trigonal GaBSb2 (P3m1) / SCAN / DOS within ~0.2 eV of EF 0.076 states/eV per atom
tetragonal LaPdGa3 (I-4m2) / PET-OMat-S (machine-learned potential) / V/N 20 Å3/atom
tetragonal Ti2CO2(100) slab (I-4m2), 9.8-Å-thick slab / DFT (PBEsol) / electron affinity 4.2 eV
TiTaSi4 (C2), Al substituting for Si (site 4 of 4), 1 in 20 / DFT (PBE) / cell parameter a 3.566 Å / unit-cell parameter b 13.73 Å / lattice constant c 3.605 Å / avg. dopant–NN distance (8 neighbors) 2.640 Å / per-atom volume change ΔV/V0 0.213 %
rhombohedral ordered Cd0.4Zn0.6S0.8Se0.2 (R3m) / PET-OMat-S (machine-learned potential) / elastic constant C44 21.62 GPa / νH 0.316
InGa3Se3S (P3m1), Pb substituting for In, under +2% of biaxial strain in the (0001) plane (on the ordered crystal's own axes), 1 in 4 / r2SCAN+rVV10 (remark: doubtful: it includes the strain energy of another functional's geometry) / substitution energy 1.6 eV
monoclinic AuAsP2Se7 (C2) / DFT (LDA) (remark: doubtful: the gap is so narrow that the bands may be inverted) / orientationally averaged effective hole mass (harmonic average) 0.695 m₀
MnP-type RhGe(001) slab, 6.5-Å-thick slab / DFT (PBEsol) / DOS within ~0.2 eV of EF 0.349 states/eV per atom